* aluminum nitride (AlN), defect pair of oxygen substituting for nitrogen and germanium substituting for aluminum, charge -1, spin 1/2, about C1 symmetry, nucleus: Al with 4 N at 1.88 to 1.90 Å, 5.15 Å from the atom with the most spin: PBEsol on HSE06 geometries (remark: this charge is never the stable one; the isotropic part lacks core polarization) isotropic ²⁷Al hyperfine coupling a 17.8 MHz, axial ²⁷Al hyperfine coupling b (A∥ = a + 2b) 1.02 MHz